Computed values

According to rev-vdW-DF2 with HSE06 band edges, a germanium dopant on a silicon site in β-silicon carbide (chemical potentials referenced to the elemental phases) (remark: not checked against measurements) has a defect formation energy E^f for a mid-gap Fermi level of 1.45 eV and an equilibrium charge state for a mid-gap Fermi level of 0.00 e.